Simulation summary

Crystal  System  Functional  Remark  ZPE correction to the energy of the reactant complex (relative to the isolated molecule and pristine glass) [eV]  ZPE correction to the reaction energy (from the gas-phase molecule and pristine glass) [eV]
porous organosilicate glass (SiCOH) with a CH3:Si ratio of 2:3 (Si₂₇C₁₈O₄₅H₅₄ model)  reaction Si-O + HBr → Si-Br + H-O of one molecule with one Si-O bond, site selected for a low-energy activated complex, Si–O distance 1.64 Å, first shell of 3 O and 1 C for the attacked Si and 2 Si for the leaving O, Si–O–Si = 128°  r²SCAN+rVV10  the glass is a bond-switching model  0.04  0.12